Computed values

At the DFT-LDA level, the (100) surface of IrPtGe2 (Pmn21) (5.5 Å film) shows a surface energy of 1.86 J/m2.
According to DFT-LDA, the (010) surface of Ga3P2As (Cm) (5.8 Å film) (remark: doubtful: it includes the strain energy of another functional's geometry) has a surface energy of 0.94 J/m2.
According to MACE-MPA-0 (machine-learned potential), AlIn$_{4}$P$_{4}$Sb(100) surface (No. 82) (18.7 Å film) has a surface energy of 0.72 J/m2.
According to PET-MAD-S 1.6+D3(BJ) (machine-learned potential), Sc$_{2}$CSe(11$\bar{2}$0) surface (No. 156) (5.7 Å film) has a surface energy of 0.96 J/m2.
At the GGA-PBEsol level, the (100) surface of PdNiGe2 (Pmn21) (3.6 Å film) shows a surface energy of 1.42 J/m2.
At the GGA-PBEsol level, tetragonal Ni$_{2}$BaAs$_{2}$(100) surface (6.1 Å film) shows a surface energy of 0.91 J/m2.
According to GGA-PBE, the (11-20) surface of TaW2MoN4 (P3m1) (4.3 Å film) has a surface energy of 2.40 J/m2.
At the SevenNet-0 (machine-learned potential) level, Al$_{2}$GaAs$_{3}$(001) surface (No. 71) (16.8 Å film) shows a surface energy of 0.40 J/m2.
According to DFT-LDA, the (110) surface of VCoSi (F-43m) (9.6 Å film) (remark: doubtful: it includes the strain energy of another functional's geometry) has a surface energy of 3.17 J/m2.
At the r²SCAN level, Nb$_{3}$Te$_{4}$(0001) surface (No. 176) (3.7 Å film) (remark: doubtful: it includes the strain energy of another functional's geometry) shows a surface energy of 0.43 J/m2.
According to GGA-PBE, Mo$_{2}$W(001) surface (No. 69) (13.4 Å film) has a surface energy of 2.85 J/m2.
According to GGA-PBE, Hg$_{3}$S$_{2}$Se(100) surface (No. 119) (6.3 Å film) (remark: doubtful: it includes the strain energy of another functional's geometry) has a surface energy of 0.25 J/m2.
According to SevenNet-0 (machine-learned potential), the (100) surface of orthorhombic MgGeN2 (Pna21) (11.0 Å film) has a surface energy of 1.57 J/m2.
At the GGA-PBE level, SnPbSTe(100) surface (No. 59) (6.5 Å film) shows a surface energy of 0.42 J/m2.
According to DFT-LDA, wurtzite zinc sulfide(10$\bar{1}$0) surface (6.6 Å film) (remark: doubtful: it includes the strain energy of another functional's geometry) has a surface energy of 0.67 J/m2.
At the GGA-PBEsol level, rutile tin dioxide(100) surface (No. 136) (9.5 Å film) shows a surface energy of 1.30 J/m2.
At the r²SCAN level, the (110) surface of TiNbSi4 (F222) (4.1 Å film) shows a surface energy of 2.00 J/m2.
At the GGA-PBEsol level, AlInPAs(11$\bar{2}$0) surface (No. 160) (6.1 Å film) shows a surface energy of 0.75 J/m2.
According to GGA-PBE, the (100) surface of TaNbO5 (Pmn21) (3.8 Å film) (remark: doubtful: it includes the strain energy of another functional's geometry) has a surface energy of 0.51 J/m2.
According to r²SCAN, the (010) face of barium pernitride (BaN$_{2}$) (No. 15) (6.5 Å film) has a surface energy of 0.64 J/m2.
At the GGA-PBE level, Pb$_{2}$Si(010) surface (No. 44) (6.9 Å film) (remark: doubtful: the cells may differ in a second way, such as a distortion that only some of them made, so their differences needn't come from the stated change) shows a surface energy of 0.12 J/m2.
At the GGA-PBEsol level, the (100) surface of CoPdAs (Pnma) (13.0 Å film) (remark: doubtful: it includes the strain energy of another functional's geometry) shows a surface energy of 1.68 J/m2.
At the GGA-PBEsol level, orthorhombic copper(II) sulfide(001) surface (21.9 Å film) (remark: doubtful: it includes the strain energy of another functional's geometry) shows a surface energy of 0.77 J/m2.
According to SevenNet-l3i5 (machine-learned potential), the (110) face of palladium (Pd) (9.6 Å film) has a surface energy of 1.34 J/m2. In experiments on Pd (fcc, Fm-3m), the mean surface energy is 2.1 J/m².
According to GGA-PBEsol, hexagonal tungsten mononitride(11$\bar{2}$0) surface (No. 187) (5.7 Å film) has a surface energy of 2.02 J/m2.
At the EAM (force field) level, Al$_{3}$Ag(010) surface (No. 166) (4.3 Å film) shows a surface energy of 1.14 J/m2.
According to GGA-PBE, AgSr$_{2}$O$_{4}$(001) surface (No. 139) (6.2 Å film) (remark: doubtful) has a surface energy of 0.65 J/m2.
According to r²SCAN, GaInAs$_{2}$(11$\bar{2}$0) surface (No. 156) (6.2 Å film) has a surface energy of 0.55 J/m2.
According to vdW-DF-cx, the (010) surface of ZrS2 (P21/c) (12.7 Å film) (remark: doubtful: it includes the strain energy of another functional's geometry) has a surface energy of 1.25 J/m2.
At the r²SCAN level, Cd$_{2}$BaP$_{2}$(10$\bar{1}$1) surface (No. 164) (10.3 Å film) shows a surface energy of 0.43 J/m2.
At the MACE-MPA-0 (machine-learned potential) level, the (001) surface of monoclinic ZrO2 (P21/c) (10.4 Å film) shows a surface energy of 1.10 J/m2. Experimentally, ZrO2 (monoclinic, P21/c) has a mean surface energy of 2.9 J/m² (surface enthalpy, hydrated surface, averaged over facets, calorimetry on nanoparticles).
According to GGA-PBE, the (110) surface of gamma-CuBr (F-43m) (10.1 Å film) has a surface energy of 0.02 J/m2.